Computed values

Within r²SCAN, rubidium difluoroiodate (RbIO2F2) (space group Pca2_1, #29) is found to have an upper bound on the polarization switching barrier of 98.0 meV/atom, an upper bound on the polar well depth of 98.0 meV/atom and an upper limit of the intrinsic coercive field of 38.1 MV/cm. Within r²SCAN, Li2SeO4·H2O (space group P2_1, #4) is found to have an upper bound on the polarization switching barrier of 71.8 meV/atom, an upper bound on the polar well depth of 54.2 meV/atom and an energy difference ΔE (non-polar reference minus polar structure) of 64.6 meV/atom. Within r²SCAN, CuAsO2 (space group C2, #5) is found to have an upper bound on the polarization switching barrier of 69.3 meV/atom, an upper bound on the polar well depth of 69.3 meV/atom and an upper limit of the intrinsic coercive field of 27.2 MV/cm. Within r²SCAN+rVV10, AsOF (space group Cc, #9) is found to have an upper bound on the polarization switching barrier of 170 meV/atom, an upper bound on the polar well depth of 170 meV/atom and an upper limit of the intrinsic coercive field of 30.7 MV/cm.